Calculated properties

AgAuN4Te2 (space group P-1) was studied in GGA-PBEsol, where its calculated direct band gap equals 0.912 eV. Within HSE, Cs₃FBr₂ (space group #164) is found to have a calculated direct band gap of 5.552 eV.